DFT results

## TiReTc2 (Fm-3m, #225)
linear response in PBEsol, with spin-orbit coupling results
electron-phonon coupling strength (SOC included): 0.83

## C15 LaPt2 (Fd-3m)
linear response in PBEsol, with spin-orbit coupling results
electron-phonon coupling strength (SOC included): 0.22

## LuAgPb (F-43m, #216)
linear response in PBEsol, with spin-orbit coupling results
electron-phonon coupling strength (SOC included): 0.10